When monoclinic Ce1 La2 N4 Tb1 (P2/m) is calculated with DFT (r2SCAN), the minimum Ce–N interatomic distance is 2.47 Å, the minimum Tb–N interatomic distance is 2.49 Å and the minimum La–N interatomic distance is 2.63 Å. We ran DFT (r2SCAN) on tetragonal Ge2 Nd1 Rh2 (I4/mmm) and found that its absorptive part of the interband relative permittivity at 0.5 eV is 49, its absorptive part of the interband relative permittivity at 0.75 eV is 34, its absorptive part of the interband relative permittivity at 1 eV is 29, its absorptive part of the interband relative permittivity at 1.25 eV is 23, its absorptive part of the interband relative permittivity at 1.5 eV is 18 and its absorptive part of the interband relative permittivity at 2 eV is 15. When monoclinic Cu5 Zn2 (C2/c) is calculated with DFT (r2SCAN), the reflectance at 450 nm is 61 %, the reflectance at 550 nm is 79 %, the reflectance at 633 nm is 88 % and the reflectance at 650 nm is 89 %. We ran DFT (r2SCAN) on orthorhombic Al1 In1 La2 (Imm2) and found that its In 5p orbital occupancy per atom is 2.1, its In 5p-band center vs. EF (occupied states) is -1.74 eV, its Al 3p orbital occupancy per atom is 2.0 and its Al 3p-band center vs. EF (occupied states) is -1.64 eV.